According to TASK, a CaIrB(110) slab (space group C2/m) (10.9 Å slab) has a calculated band-gap energy of 0.00 eV.

According to HSE06, an Au4Cu4In(100) slab (space group I4/m) (12.1 Å slab) has a calculated band-gap energy of 0.00 eV.

At the HSE06 level, SrIn2P2 (space group R-3m) shows a calculated band-gap energy of 0.85 eV.

According to PBEsol, MnIn (space group P4/mmm) has a calculated band-gap energy of 0.00 eV.

According to HSE06, Sr4STe3 (space group Cmmm) has a calculated band-gap energy of 2.40 eV.

At the HSE06 level, Ta2Ru (space group Fmmm) shows a calculated band-gap energy of 0.00 eV.

According to rVV10, a 2D form of GeBiGaTe4 (space group C2/m) (1 monolayer) has a calculated band-gap energy of 0.00 eV.

According to HSE06, a Zn2SiO4(101) slab (space group I-42m) (12.1 Å slab) has a calculated band-gap energy of 4.61 eV. In experiments on bulk Zn2SiO4 (willemite, R-3), the band gap is 5.4 eV.